Calculated properties

We ran r2SCAN+rVV10 on OsCp2 adsorbed on hydroxylated α-Al2O3(0001), with 15.3 bridging OH per nm² (adsorbed without dissociation, 0.73/nm²) (remark: not checked against measurements) and found that its adsorption energy, defined as E(adsorbate/surface) − E(surface) − E(free adsorbate) is -0.85 eV. We ran r2SCAN+rVV10 on 1,2,4-triazole adsorbed on Si(100)-(2×1), with one H on each dimer atom (adsorbed without dissociation, 0.85/nm²) (remark: not checked against measurements) and found that its adsorption energy, defined as E(adsorbate/surface) − E(surface) − E(free adsorbate) is -0.28 eV. We ran optB88-vdW//rev-vdW-DF2 on BH3/Ru(0001) (remark: the same calculation in rev-vdW-DF2 missed its lab check) and found that its energy of adsorption (negative = exothermic) is -2.76 eV. When H2S/F-covered AlN(0001), 3 F per 4 top Al (adsorbed without dissociation, 1.00/nm²) is calculated with rev-vdW-DF2//r2SCAN+rVV10 (remark: not checked against measurements; the slab has an unscreened polarization field; a bond of the surface opens), the adsorption energy, defined as E(adsorbate/surface) − E(surface) − E(free adsorbate) is -1.58 eV. When SiH2Me2 adsorbed on α-cristobalite SiO2(101) with 4.9 single silanols per nm² (adsorbed without dissociation, 0.61/nm²) is calculated with r2SCAN+rVV10 (remark: this method missed its lab check), the adsorption energy, defined as E(adsorbate/surface) − E(surface) − E(free adsorbate) is -0.39 eV. When Al(CH3)3 adsorbed on Al/Ni-terminated NiAl(110) precovered with 1.2 iPr-amd per nm² (1.64 nm² cell, iPr-amd: N,N'-diisopropylacetamidinate) is calculated with RPBE//rev-vdW-DF2 (remark: the same calculation in rev-vdW-DF2 missed its lab check on clean surfaces), the energy of adsorption (negative = exothermic) is 1.22 eV. When EtI adsorbed on β-Si3N4(0001) with 6.0 F and 6.0 NH per nm² (adsorbed without dissociation, 0.67/nm²) is calculated with HSE06-D3//r2SCAN+rVV10 (remark: not checked against measurements), the adsorption energy, defined as E(adsorbate/surface) − E(surface) − E(free adsorbate) is -0.54 eV. We ran HSE06-D3//r2SCAN+rVV10 on the ZnCl2 adsorption complex on OH-covered amorphous InGaZnO4, with 6.9 OH groups/nm² (adsorbed without dissociation, 0.86/nm²) (remark: not checked against measurements; one small patch, and a learned potential made the glass; the surface is metastable, as it has a lower form; a bond of the surface opens) and found that its adsorption energy, defined as E(adsorbate/surface) − E(surface) − E(free adsorbate) is -2.25 eV.